DFT results

Mg2Pt3O8 (C2/m), substitutional Dy impurity at the Pt site, site 4h at 0 0.25 0.5, in equilibrium with the phases into which the crystal would decompose by r2SCAN with HSE06 band edges (remark: further charges may be stable) => formation energy with Fermi level in mid gap 1.54 eV